Calculated properties

BaGe3Se4 (Pm) by HSE06 hybrid DFT -> theoretical band gap 1.02 eV
K3Mn(AsO4)2 (C2/m) by HSE06 hybrid DFT -> theoretical band gap 2.99 eV